First-principles data

Task: estimate the MACE-MPA-0 (machine-learned potential) result for orthorhombic tungsten molybdenum platinum silicide (WMoPtSi$_3$) in Amm2.
Answer: atomic volume 14 Å³/atom

Task: estimate the PBE+D3(BJ) result for tetragonal manganese oxide (MnO$_2$) in I4$_1$/amd (remark: not the ground state; doubtful: the average over energy may be far from the value at the Fermi level itself, and can even change the other way).
Answer: DOS within ~0.2 eV of E$_F$ 0.129 states/eV per atom and spin polarisation near the Fermi level 96.35 %